Computed values

formula; symmetry; functional; DOS within ~0.4 eV of E_F [states/eV per atom]
Zr2In9; P-3, trigonal; DFT (PBEsol); 0.440